Calculated properties

## LiSi2N3 (Cmc2_1, No. 36), neutral hydrogen interstitial (H_i), pure-element reservoirs, 36-atom supercell
r2SCAN results
formation enthalpy: 3.22 eV

## NbK3O8 (I-42m, No. 121), neutral oxygen vacancy (V_O) (5-fold site), pure-element reservoirs, 24-atom supercell
LDA results
remark: doubtful: it includes the strain energy of another functional's geometry
formation enthalpy: 0.45 eV

## CuIrMo6 (P4/mmm, No. 123), neutral iridium antisite on the molybdenum site (Ir_Mo) (next to 4 Cu and 8 Mo), pure-element reservoirs, 32-atom supercell
RPBE results
remark: doubtful: it includes the strain energy of another functional's geometry
formation enthalpy: -0.80 eV

## spinel Zn2SnO4 (Fd-3m), neutral Zn vacancy, 28-atom cell, from the pure elements
PBE+D3 results
remark: doubtful: it includes the strain energy of another functional's geometry
formation enthalpy: 6.23 eV

## Ge2As2Te5 (P-3m1, No. 164), neutral tellurium antisite on the germanium site (Te_Ge), pure-element reservoirs, 36-atom supercell
MACE-MPA-0 (machine-learned potential) results
remark: doubtful: it includes the strain energy of another functional's geometry
formation enthalpy: 0.48 eV

## Ni3PdSi4 (P2_1/m, No. 11), neutral nickel vacancy (V_Ni) (site 1 of 3), pure-element reservoirs, 32-atom supercell
r2SCAN results
remark: doubtful: it includes the strain energy of another functional's geometry
formation enthalpy: 2.02 eV

## BiLiO3 (R-3, No. 148), neutral lithium self-interstitial (Li_i), pure-element reservoirs, 40-atom supercell
r2SCAN results
formation enthalpy: -2.51 eV

## AlGa3Sb4 (Cm, No. 8), neutral aluminum antisite on the gallium site (Al_Ga) (site 4 of 4), pure-element reservoirs, 32-atom supercell
PET-MAD-S 1.6 (machine-learned potential) results
formation enthalpy: -0.05 eV

## Mo4Nb2Ti (Cm, No. 8), neutral titanium vacancy (V_Ti), pure-element reservoirs, 28-atom supercell
WC results
remark: doubtful: it includes the strain energy of another functional's geometry
formation enthalpy: 3.09 eV

## FeSi-type CoGe, neutral germanium vacancy (V_Ge), Co-rich environment, 32 atoms per supercell
LDA results
remark: doubtful: it includes the strain energy of another functional's geometry
formation enthalpy: 1.59 eV

## AlGa3InSb5 (Imm2, No. 44), neutral antimony vacancy (V_Sb) (site 3 of 5), pure-element reservoirs, 30-atom supercell
PBE results
formation enthalpy: 2.84 eV

## In4Sb3As (P-43m, No. 215), neutral arsenic antisite on the indium site (As_In), pure-element reservoirs, 32-atom supercell
r2SCAN results
remark: doubtful: it includes the strain energy of another functional's geometry
formation enthalpy: 1.62 eV